Simulation summary

Formula; Symmetry; System; Method; Remark; Result
Cl₆CsInV(112̄0) surface; P312, no. 149; 13.0 Å thick layer; DFT-HSE06; not the ground state; calculated electronic band gap 2.40 eV
ordered InP₀.₅Sb₀.₅(110) surface; Amm2, no. 38; 6.4 Å thick layer; DFT-HSE06; -; vacuum work function 4.28 eV
F₆Tl₂V; Fm3̄m, no. 225; neutral F self-interstitial, pure-element reservoirs, 36-atom supercell; r2SCAN+rVV10; doubtful: the reference from which the result counts may be unsound; formation energy -0.17 eV
CoCu₄S₇Sn₂; C2, no. 5; -; DFT-r2SCAN; not the ground state; "calculated density 4.685 g cm⁻³; average nearest-neighbor distance ⟨dNN⟩ 2.305 angstrom; cell parameter a 12.04 angstrom; length of lattice vector b 5.397 angstrom; unit-cell edge length c 8.542 angstrom; β angle of the conventional unit cell 98.15 °"